Relaxed structures from a DFT study of interstitial O near the interface of amorphous HfO2 on amorphous InGaZn4O7

They can include metastable forms and reference structures, such as a clean host or a free molecule. Learned potentials proposed many of the starting structures, and made any amorphous part.

A periodic cell (Ga22Hf80In22O315Zn88, charge +1, net moment 1 μB), relaxed in HSE06:
527
Lattice="11 11 0 -11 11 0 0 0 26.5684" pbc="T T T"
O -6.607 8.648 0.091
O 4.342 8.716 0.288
O -0.034 18.167 0.544
O 0.129 7.24 0.581
O 2.97 17.487 0.623
O 2.998 6.57 0.688
In 1.414 13.587 0.835
O -1.292 20.535 0.827
In 1.496 2.509 0.864
Zn 2.318 8.414 0.889
O -4.236 8.977 0.903
O 6.777 9.019 0.93
O -1.309 9.517 0.874
Zn 0.067 10.886 0.982
Zn 0.166 21.803 1.032
Zn -3.652 7.124 1.109
Zn -3.682 18.109 1.087
O -4.823 5.567 1.295
O -4.877 16.556 1.326
O 1.384 4.497 1.435
Zn -8.136 8.379 1.38
O -9.129 9.976 1.443
O 5.138 11.115 1.433
Zn 5.908 12.915 1.397
O 1.756 10.06 1.513
In 7.998 10.581 1.498
O -5.817 11.013 1.487
Zn -5.16 12.854 1.474
O 1.292 15.537 1.472
In -3.053 10.532 1.571
Zn 4.408 16.988 1.945
O -0.143 1.614 1.98
Zn 4.324 5.896 2.003
O -0.183 12.637 1.982
Zn 5.21 9.274 2.097
Zn -7.665 11.049 2.148
Zn 3.269 11.13 2.078
O 7.81 12.571 2.06
Zn -0.823 7.958 2.199
Zn -0.794 18.967 2.185
O -3.248 12.456 2.307
Zn -5.47 9.184 2.493
O -8.399 12.82 2.49
O 2.586 12.899 2.452
O -2.104 4.185 2.648
O -5.723 14.33 2.596
O 5.339 14.315 2.578
Ga -1.711 2.423 2.678
Zn -4.096 4.404 2.698
O -2.146 15.12 2.675
O -2.514 18.166 2.703
O -2.549 7.257 2.784
O -6.752 7.808 2.802
Ga -1.744 13.365 2.767
Zn -4.141 15.417 2.755
O 4.98 7.633 3.077
Zn 1.417 5.142 3.204
Zn 1.474 16.21 3.236
O -3.914 9.95 3.563
O 3.445 16.458 3.635
Zn 0.895 1.712 3.736
O 3.384 5.472 3.704
O 0.101 6.469 3.704
O 7.519 10.268 3.653
Zn 0.958 12.855 3.699
In 3.705 14.223 3.748
O 0.115 17.51 3.706
O 6.06 7.334 3.761
O 4.089 10.375 3.841
In -7.341 14.141 3.788
O -0.676 9.143 3.939
O -6.936 10.463 3.949
O -0.729 20.173 3.857
In -1.975 5.7 4.137
In -1.927 16.658 4.125
Zn 8.006 8.454 4.186
Zn 5.844 11.143 4.349
O -1.181 1.815 4.409
O 1.645 3.488 4.398
Zn -2.779 8.66 4.439
Zn -5.192 11.198 4.407
O 1.71 14.532 4.43
Zn 9.41 10.86 4.464
O -1.034 12.841 4.482
Ga 3.685 18.134 4.502
O -3.927 4.848 4.626
O 2.269 8.219 4.62
O 2.209 19.345 4.637
Zn -0.834 10.913 4.731
O -3.868 15.774 4.685
Ga 0.435 7.915 4.797
Ga 0.39 19.005 4.776
O 1.37 11.274 5.046
O -6.019 13.014 5.041
O 4.987 13.002 4.994
Ga 3.39 6.733 5.096
Ga 2.821 9.96 5.087
O -9.543 11.37 5.093
Ga -8.208 10.044 5.16
Zn -4.653 14.28 5.516
Zn 6.305 14.336 5.485
O -2.769 18.155 5.622
O -2.73 7.168 5.669
O -5.945 7.401 5.679
Zn 0.935 4.542 5.909
O -1.023 4.885 5.871
Zn 1.004 15.648 5.938
O -0.985 15.923 5.877
Zn -1.501 2.962 6.045
O 4.893 7.212 6.007
Zn -4.506 6.119 6.079
O -2.066 10.372 6.118
Zn -1.443 14.023 6.106
Zn -4.488 17.061 6.11
O 8.983 10.603 6.293
O 6.024 10.794 6.338
O 2.291 5.905 6.423
O -4.95 10.832 6.378
O 2.268 17.005 6.43
O 0.093 7.849 6.596
Ga 1.218 12.307 6.616
O 0.035 18.928 6.571
Ga 1.226 1.29 6.662
Zn 4.661 12.232 6.748
Zn 5.329 8.945 6.822
Zn -5.653 8.979 6.783
O 3.386 9.634 6.823
Zn -6.325 12.243 6.808
O -3.216 13.372 6.75
O 7.698 13.425 6.757
O 0.381 2.882 6.933
O -7.622 9.631 6.883
O 0.444 13.929 6.913
O -5.667 15.416 6.917
O 5.344 15.497 6.886
Ga -3.285 11.465 6.957
Ga 7.623 11.527 7.016
In -1.573 6.52 7.33
In -1.566 17.57 7.302
Zn -0.789 9.515 7.385
O 2.853 12.165 7.433
Zn -0.802 20.571 7.352
O -8.124 12.211 7.498
Zn 3.687 16.251 7.51
Zn 3.74 5.191 7.66
O 0.164 11.236 7.688
Zn 1.874 18.495 7.659
Zn 1.751 7.405 7.826
O -10.626 11.123 7.803
O -3.375 5.5 7.999
O -3.39 16.511 7.984
O -4.652 8.318 8.368
O 6.327 8.317 8.403
Ga 2.661 10.428 8.44
In -4.393 14.617 8.433
In 6.566 14.631 8.422
Ga -8.375 10.431 8.48
O -5.708 12.979 8.528
O 5.246 12.98 8.477
Zn 0.633 3.839 8.716
O -0.225 5.605 8.707
Zn 0.643 14.874 8.703
O -0.325 16.572 8.716
O -1.618 19.377 8.744
O -1.587 8.347 8.761
O 1.455 9.054 8.837
O -3.27 11.217 8.761
O 7.636 11.253 8.81
O 3.412 6.84 8.927
O 2.599 15.11 8.935
O 3.542 17.837 8.889
O 1.556 19.95 8.919
O 2.59 4.101 8.973
Zn -7.657 13.306 9.231
Zn 3.32 13.32 9.194
Ga 0.253 11.901 9.416
Ga 0.284 0.881 9.491
Zn -6.379 8.34 9.477
Zn 4.6 8.303 9.506
In -4.279 6.437 9.612
O -6.807 10.227 9.61
O 4.172 10.203 9.596
Zn -5.251 11.484 9.636
In -4.264 17.434 9.628
Zn 5.698 11.523 9.665
O -0.3 2.548 9.813
In -3.28 9.307 9.803
In 7.688 9.326 9.818
O 2.042 11.72 9.83
O -0.306 13.568 9.792
O -8.933 11.716 9.908
O -5.668 15.882 10.026
O 5.363 15.86 10.037
In -0.047 8.95 10.34
In -0.069 19.897 10.272
Ga -0.707 5.922 10.444
O 10.122 10.828 10.381
O -0.876 10.869 10.381
Zn -2.737 12.337 10.426
O -3.625 14.112 10.411
O 7.369 14.112 10.407
In 3.292 5.459 10.535
Zn 8.22 12.335 10.468
In 3.32 16.47 10.47
Ga -0.732 16.895 10.453
O -2.554 6.113 10.853
O 6.03 7.946 10.883
O -4.93 7.966 10.867
O -2.576 17.096 10.88
O 4.09 13.049 11.023
O 0.544 7.112 11.057
O -4.068 10.953 11.103
O 6.88 10.957 11.129
O -6.915 13.082 11.062
O 0.491 18.098 11.099
Zn -5.425 14.333 11.37
Zn 5.577 14.322 11.371
O -2.048 8.85 11.492
In -7.67 10.946 11.546
In 3.31 10.956 11.529
O -2.085 19.843 11.489
Zn -2.573 4.268 11.625
Zn -2.57 15.249 11.646
O -0.573 4.548 11.688
O -0.577 15.531 11.704
Zn -0.235 2.618 11.775
Zn -0.222 13.605 11.752
O 1.576 9.78 11.935
O -9.407 9.782 11.966
O 2.277 4.576 12.134
O 3.701 6.883 12.113
O 2.303 15.578 12.083
O 3.712 17.886 12.092
Zn 2.055 7.938 12.191
Zn -1.602 10.618 12.238
Zn 9.425 10.592 12.234
Zn 2.049 18.933 12.17
O -1.917 12.598 12.29
O 9.086 12.581 12.293
Zn -8.246 13.639 12.418
Zn 2.766 13.652 12.399
Zn -2.699 7.369 12.541
Ga -5.832 7.932 12.57
Ga 5.154 7.933 12.599
O -6.282 9.718 12.592
O 4.683 9.717 12.594
Zn -2.703 18.366 12.552
Zn -4.636 10.779 12.947
O 1.016 1.827 12.983
Zn 6.345 10.774 12.968
O 1.028 12.822 12.967
Zn 0.536 5.442 13.084
Zn 0.538 16.451 13.068
O -5.857 15.01 13.175
O 5.145 15.002 13.167
O -4.456 7.023 13.428
O 6.542 7.026 13.44
O 3.729 11.94 13.444
O -7.267 11.924 13.464
O -2.817 4.098 13.551
O -2.822 15.099 13.568
Zn 3.481 16.115 13.615
Zn 3.477 5.087 13.662
Zn -9.956 10.848 13.696
Zn 1.03 10.862 13.7
O 1.376 7.117 13.795
O -4.457 12.612 13.784
O 6.545 12.617 13.787
O 1.389 18.111 13.791
O -1.446 6.653 13.88
O -0.809 9.974 13.876
Ga -2.731 13.27 13.858
Ga 8.273 13.269 13.856
O -1.448 17.651 13.887
O -0.808 20.965 13.884
Zn -4.508 5.077 13.978
Zn -4.512 16.081 13.987
Zn -0.265 8.125 14.341
O -3.84 9.592 14.294
O 7.15 9.591 14.306
Zn -0.255 19.116 14.336
O 2.955 3.179 14.422
O 2.958 14.197 14.407
O -0.079 4.263 14.644
Zn -6.927 10.254 14.619
Zn 4.06 10.262 14.61
O -0.076 15.264 14.639
O -6.489 8.204 14.744
O 4.507 8.198 14.737
Hf -6.191 13.228 14.686
Hf 4.81 13.237 14.674
O -8.818 9.724 14.91
O 2.175 9.727 14.897
Hf 1.127 2.683 14.986
Hf 1.135 13.691 14.972
O -1.703 12.526 15.183
O 9.305 12.534 15.185
Hf -1.719 5.265 15.361
Hf 2.568 7.714 15.432
Hf -2.266 10.334 15.374
Hf 8.737 10.329 15.376
Hf -1.72 16.259 15.359
O 3.111 16.758 15.434
Hf 2.572 18.714 15.434
O 3.088 5.755 15.463
Hf -4.5 7.848 15.531
Hf 6.506 7.846 15.534
O -3.732 5.898 15.615
O -10.031 11.853 15.601
O 0.97 11.862 15.599
O -3.733 16.896 15.623
O -6.231 11.691 16.029
O 4.764 11.689 16.014
O -5.904 14.77 16.046
O 5.111 14.769 16.034
O -2.528 8.351 16.112
O -2.527 19.348 16.111
O -2.8 3.772 16.239
O 0.638 7.96 16.169
O -2.809 14.766 16.239
O 0.639 18.957 16.169
O 7.532 11.475 16.542
O -0.758 10.011 16.621
O -3.467 11.466 16.554
O -0.763 21.009 16.632
O 1.817 3.311 16.815
O 1.819 14.316 16.801
Hf -9.698 10.279 16.87
Hf 1.301 10.283 16.868
O -5.609 6.576 17.024
O 5.385 6.573 17.025
O -5.128 9.106 17.016
O 5.875 9.105 17.015
Hf 3.38 4.618 17.131
O -1.173 6.04 17.143
Hf 3.386 15.62 17.098
O -1.179 17.035 17.141
O -8.104 8.77 17.205
O 2.897 8.767 17.2
Hf -2.274 13.072 17.221
Hf 8.73 13.074 17.222
Hf -4.404 4.725 17.374
Hf -4.41 15.717 17.376
Hf -0.919 8.056 17.459
Hf -0.915 19.047 17.464
Hf -5.153 11.07 17.669
Hf 5.847 11.074 17.656
O -0.752 3.518 18.068
O -9.064 11.703 18.081
O 1.932 11.707 18.079
O -0.761 14.517 18.059
Hf -6.529 7.932 18.193
Hf 4.475 7.931 18.19
O -0.847 1.046 18.298
O 2.98 6.221 18.323
O -0.854 12.042 18.296
O -3.763 13.856 18.329
O 7.248 13.871 18.332
O 2.97 17.216 18.286
Hf 0.908 2.308 18.515
Hf 0.902 13.316 18.502
O -6.119 15.26 18.506
O 4.881 15.265 18.486
O -3.315 5.811 18.749
O 0.308 9.41 18.651
O -3.327 16.807 18.744
O 0.306 20.411 18.656
O -2.257 8.674 18.921
O -2.261 19.67 18.918
O -6.267 9.883 18.973
O 4.73 9.886 18.96
O -3.508 11.284 19.014
O 7.501 11.298 18.999
O 2.325 3.802 19.214
Hf -1.45 5.097 19.188
O -5.915 12.492 19.218
O 5.091 12.493 19.202
O 2.316 14.799 19.205
Hf -1.461 16.097 19.184
O 0.335 6.889 19.373
O 0.318 17.886 19.352
Hf -1.637 10.612 19.564
Hf 9.364 10.61 19.557
O -5.349 7.436 19.834
O 5.638 7.44 19.847
Hf 1.867 16.692 20.046
Hf 1.875 5.688 20.076
Hf -6.818 14.228 20.096
Hf 4.183 14.237 20.074
Hf -3.332 7.691 20.297
Hf 7.659 7.703 20.301
Hf -3.802 12.983 20.307
Hf 7.208 12.988 20.302
O -2.348 3.637 20.381
Hf 1.063 8.757 20.367
O -2.363 14.634 20.373
Hf 1.066 19.764 20.365
O 0.637 2.006 20.526
Hf 4.342 10.979 20.535
O 0.614 13.01 20.512
O 2.775 7.58 20.611
O -8.607 10.308 20.556
O 2.391 10.307 20.551
Hf -6.65 10.974 20.555
O 2.787 18.586 20.563
O -0.043 4.689 20.737
O -0.065 15.681 20.724
O -2.023 12.122 20.845
O 8.984 12.121 20.842
O -1.994 6.411 20.918
O -2.018 17.411 20.922
O -0.119 10.339 21.056
O -5.105 14.416 21.109
O 5.896 14.413 21.096
O -0.123 21.344 21.056
O 3.576 5.008 21.196
O -7.677 12.664 21.19
O 3.316 12.671 21.157
O 3.579 16.017 21.157
O -2.632 9.516 21.297
O 8.341 9.516 21.279
O -4.845 11.524 21.429
O 6.159 11.509 21.411
Hf -0.985 2.731 21.566
Hf -1.008 13.74 21.566
Hf -6.305 7.411 21.658
Hf 4.683 7.405 21.673
Hf -9.421 11.699 21.834
Hf 1.568 11.718 21.798
O -6.283 9.456 21.899
O 4.701 9.462 21.884
O -0.037 7.998 22.1
O -0.067 19.013 22.079
O -4.277 7.998 22.163
O 6.696 8.001 22.179
O 1.425 5.984 22.346
O 1.405 16.991 22.28
Hf -0.746 5.89 22.429
Hf -0.753 16.895 22.425
O -5.259 5.904 22.632
O 5.709 5.896 22.677
Hf -4.403 10.055 22.716
Hf 6.556 10.062 22.71
O -3.136 13.548 22.665
O 7.848 13.54 22.653
Hf -1.123 9.879 22.842
Hf 9.853 9.88 22.83
O -0.151 1.179 22.941
O -0.148 12.175 22.94
Hf 6.551 15.098 22.936
O 1.776 3.345 23.031
O -9.319 9.74 23.004
O 1.653 9.745 23.007
O 1.762 14.343 22.984
Hf -4.448 15.078 22.957
Hf 2.987 15.763 23.115
O -0.69 3.949 23.185
Hf 3.013 4.747 23.162
O -0.696 14.959 23.19
O 3.548 18.275 23.336
O -2.703 5.524 23.409
O 3.563 7.347 23.38
O -2.732 16.508 23.416
Hf 1.532 7.742 23.497
O 8.258 10.911 23.528
Hf 1.512 18.738 23.473
O -2.712 10.906 23.551
O -6.359 14.502 23.639
O 4.633 14.525 23.61
O 2.358 12.056 23.739
O -2.151 8.302 23.826
O -8.657 12.036 23.783
O -2.23 19.333 23.818
Hf -3.869 7.098 24.096
Hf -3.882 18.075 24.089
O -5.265 11.616 24.231
O 5.704 11.572 24.196
Hf 0.561 2.492 24.484
O 0.006 6.744 24.544
O 5.871 8.816 24.547
O -4.929 8.908 24.492
Hf 0.548 13.53 24.458
O -0.063 17.739 24.473
Hf -3.236 12.526 24.649
Hf 7.774 12.549 24.607
O -0.189 9.674 24.736
O -0.202 20.658 24.692
Hf 4.034 12.956 24.826
O 2.447 16.714 24.846
Zn -1.849 4.176 24.873
O 2.561 5.756 24.912
Hf 1.82 10.522 24.943
Hf -6.943 12.91 24.85
O 7.194 14.615 24.926
Zn -1.859 15.162 24.888
Hf -9.15 10.453 24.993
O -3.818 14.599 24.956
O -1.456 2.129 25.091
O -1.454 13.139 25.086
O -5.387 6.157 25.238
O 5.614 6.134 25.289
O 2.192 8.498 25.333
O 2.152 19.43 25.278
Hf -7.086 7.189 25.445
Hf 4.024 7.272 25.464
O 2.404 2.93 25.62
O 2.404 13.931 25.605
Hf -1.162 19.129 25.645
O -0.006 4.147 25.729
Hf -1.137 8.124 25.663
O -7.329 11.05 25.735
O 3.642 11.076 25.723
O -0.002 15.132 25.746
O -2.763 6.985 25.923
O -2.815 18.012 25.908
O 0.818 0.898 26.03
Hf -5.429 10.212 26.045
Hf 5.546 10.267 25.985
O 0.798 11.943 26.009
O 7.284 11.357 26.213
Zn 5.937 15.446 26.226
O -3.679 11.377 26.286
O 5.138 13.641 26.318
Zn -5.081 15.404 26.271
Hf 1.132 5.648 26.367
O -5.882 13.611 26.377
Hf 1.092 16.688 26.394
